Simulation summary

According to r2SCAN+rVV10, HgCdTeSe (I2_12_12_1, orthorhombic) has an energy of formation of -0.4 eV/atom.
At the DFT-r2SCAN level, a (110)-oriented LiRh2As surface (Fm-3m, cubic) shows a surface energy of 1.0 J/m2.